Simulation summary

[r2SCAN meta-GGA] Rb2SnSi3O9 in P63/m, neutral Si vacancy, Si-rich: defect formation energy = 13.24 eV
[r2SCAN meta-GGA] CuAu2F8 in P2_1/c, neutral F vacancy defect (Vac_F), Wyckoff 4e, x = 0.08, y = 0.73, z = 0.25, fluorine-rich growth conditions: defect formation energy = 2.55 eV
[r2SCAN meta-GGA] alpha-bismuth sesquioxide in P2_1/c, neutral O vacancy defect (Vac_O), Wyckoff 4e, x = 0.23, y = 0.53, z = 0.99, oxygen-rich growth conditions: defect formation energy = 3.36 eV
[r2SCAN meta-GGA] ordered Hf0.75Zr0.25O2 in P-1, neutral Hf vacancy defect (Vac_Hf), Hf-rich chemical potentials, position 2i, (x, y, z) = (0.22, 0.21, 0.48): defect formation energy = 15.37 eV
[r2SCAN meta-GGA] LaIrGe3 in I4mm, neutral Ir vacancy, Ir-rich: defect formation energy = 2.71 eV
[r2SCAN meta-GGA] Ni20AlB14 in Fm-3m, neutral B vacancy defect (Vac_B), 32f site at (0.19, 0.19, 0.19), B-rich conditions: defect formation energy = -0.15 eV
[r2SCAN meta-GGA] LiNbO3-type zinc tin trioxide in R3c, neutral Zn vacancy defect (Vac_Zn), under zinc-rich conditions: defect formation energy = 6.44 eV
[r2SCAN meta-GGA] CrB-type YGe in Cmcm, neutral Ge vacancy, Ge-rich: defect formation energy = 2.53 eV
[r2SCAN meta-GGA] YPd2Ga in Pnma, neutral Ga vacancy, Ga-rich: defect formation energy = 2.04 eV
[r2SCAN+rVV10] Na4CP2O7·2H2O in P-4, neutral P vacancy defect (Vac_P), under phosphorus-rich conditions: defect formation energy = 6.99 eV
[r2SCAN meta-GGA] ε-NiIn in P6/mmm, neutral Ni vacancy defect (Vac_Ni), under nickel-rich conditions: defect formation energy = 1.16 eV
[r2SCAN+rVV10] Pt2Te3 in R-3m, neutral Pt vacancy, site 6c at 0 0 0.15, Pt-rich: defect formation energy = 2.18 eV